HSE06 (partly with r²SCAN force constants) + T-matrix and Boltzmann transport run on 4H-silicon carbide, Sn substituting for C, polytype 4H, site C_h, charge state 0, N_def = 1E20 cm^-3 (remark: the same calculation in r2SCAN missed its lab check; from a small supercell, whose images affect the defect strongly) finished: mean phonon-defect scattering rate (2 THz) = 2.0 ns⁻¹, mean phonon-defect scattering rate (3 THz) = 31 ns⁻¹, mean phonon-defect scattering rate (4 THz) = 760 ns⁻¹, mean phonon-defect scattering rate (6 THz) = 68 ns⁻¹, mean phonon-defect scattering rate (8 THz) = 130 ns⁻¹, mean phonon-defect scattering rate (12 THz) = 120 ns⁻¹
HSE06 hybrid DFT run on cubic C (carbon) in Fd-3m, cubic, Ga at a substitutional site, minimum-energy configuration at every charge state finished: transition level above valence band (0/-1) = 1.01 eV, pressure coefficient of the transition level's height above the valence band (0/-1) = 1 meV/GPa, pressure coefficient of the transition level's depth below the conduction band (0/-1) = 5 meV/GPa
optB88-vdW//rev-vdW-DF2 run on the reaction Co(cyclo[CCHCHCHCH])(CO)2* → Co(CO)2* + cyclo[CCHCHCHCH]* on Co/Si-terminated CoSi(100) (remark: the same calculation in rev-vdW-DF2 missed its lab check; the barrier may be far too high, as the path may not begin at the reactant's lowest pose; only an estimate, as no saddle converged) finished: activation barrier from the adsorbed reactant = 0.83 eV
HSE06 on r²SCAN+rVV10 geometries run on a free-standing (100) film of 2 cation layers cut from θ (C2/m) Al2O3, indexed on a 11.8 × 2.9 × 5.6 Å cell, bare (remark: not checked against measurements; the k-mesh can miss a band edge) finished: electron affinity (from the bulk band edge, mean of both faces) = 1.29 eV
GGA-PBEsol run on wurtzite AlN with Li on 4.17% of the cation sites and Ti on 8.33% of the cation sites, stress-free, one quasi-random Al42Ti4Li2N48 cell, uniform polarization reversal through the layered hexagonal structure (remark: not checked against measurements) finished: switching barrier = 121.1 meV per formula unit, energy of the reversed state relative to the start, with the dopants left in place = -4.9 meV per formula unit, spontaneous polarization (half the charge switched along c) = 129.8 μC/cm²
r²SCAN+rVV10 run on polar Pca2₁ HfO2 containing Yb on 6.25% of cation sites together with compensating O-site vacancies on 1.56% of O sites, zero stress, one Hf30Yb2O63 SQS supercell, coherent switching, oxygen moving across the cation planes, Pbcm pathway finished: mean travel of the anions relative to the cations = 0.701 Å, effective charge of an anion over its travel = -2.03 e
RPBE run on Cl at a Σ = 13 (431)[-111] symmetric tilt GB in face-centred cubic Cu, Γ = 1/0.98 atoms/nm² (remark: only its sign in r2SCAN was checked against measurements) finished: Rice-Wang change in the work of separation per solute atom (negative if embrittling) (solute at its most stable site on either fracture surface) = -2.73 eV
ωB97X-D3(BJ) run on gaseous IrF(NH2)⁻, triplet, anion of: amidofluoroiridium finished: Hirshfeld charge on the Ir atom = -0.30 e, Hirshfeld charge on the F atom = -0.39 e, Hirshfeld charge on the amido ligand = -0.31 e, Hirshfeld spin population on the Ir atom = 1.73, Hirshfeld spin population on the F atom = 0.11, Hirshfeld spin population on the amido ligand = 0.16
r2SCAN meta-GGA run on Mn-doped monoclinic ZrO2 (P21/c) with Mn on 6.25% of cation sites and charge-compensating vacancies on 3.12% of O sites, relaxed lattice parameters and positions (zero stress), one Zr30Mn2O62 SQS, no configurational averaging (remark: not checked against measurements) finished: energy relative to the polar Pca21 phase = -49.7 meV per formula unit
scalar-relativistic r²SCAN run on neutral Br atom interacting with a neutral Ta atom in vacuum, different orbitals for different spins, lowest state found finished: expectation value of S² (1.4 Å apart) = 1.01, expectation value of S² (1.5 Å apart) = 1.01, expectation value of S² (1.6 Å apart) = 1.01, expectation value of S² (1.8 Å apart) = 1.01, expectation value of S² (2 Å apart) = 6.01, expectation value of S² (2.2 Å apart) = 6.01
rev-vdW-DF2 run on adsorbed Al(iPr-MeAMD)Cl2 on CoAl(110) with both Al and Co in the top layer, iPr-amd: N,N'-diisopropylacetamidinate (remark: this method missed its lab check; the program warned about an electronic state) finished: adsorption energy (negative if bound) = -1.62 eV, formation energy (against Al(s), CH4(g), NH3(g), HCl(g) and H2(g)) = 1.40 eV
PBEsol on r²SCAN geometries run on hexagonal TaN (tantalum nitride) in P-6m2, hexagonal, Mo dissolved, Δμi ≤ 0 and vacancy E_f ≥ 0 as the only bounds on the rich limits, no limits from other compounds (remark: the same calculation in r2SCAN missed its lab check) finished: equilibrium activation energy of diffusion by Ta vacancies, from its most stable site (Ta-rich) = 7.22 eV, equilibrium activation energy of diffusion by Ta vacancies, from its most stable site (N-rich) = 4.55 eV